DFT results

When the gas-phase dissociative electron attachment e⁻ + TeH(NHtBu) → Te(NHtBu) + H⁻ is calculated with ωB97M-V//ωB97X-D3(BJ) (remark: not checked against measurements), the thermochemical onset at 0 K is 1.77 eV.